bare Cu(100), surface Cu atom (bonded to 8 Cu, and to N of the adsorbate; 0.1 Å above the adsorbate-free surface's top heavy atom; one of 3 alike) beside intact adsorbed N2O, coverage 0.99 per nm² by r²SCAN ΔSCF on r²SCAN+rVV10 geometries (remark: at best metastable, as a reacted form is lower) -> core-level Cu 2p3/2 binding energy (from the Fermi level, calibrated to one measured line) 932.44 eV, core-level Cu 2p3/2 binding-energy shift (relative to the substrate's own line) -0.37 eV, initial-state part of the Cu 2p3/2 shift (relative to the substrate's own line) -0.34 eV, final-state (screening) part of the Cu 2p3/2 shift (relative to the substrate's own line) -0.03 eV